Simulation summary

## PdAl5 [#140], neutral N interstitial, 48-atom cell
LDA results
density of states within about 0.4 eV of the Fermi level: 0.265 states/eV per atom

## CoPdGe2Si2(11-20) surface [#160], 5.9 Å film
PBEsol results
surface energy: 1.26 J/m2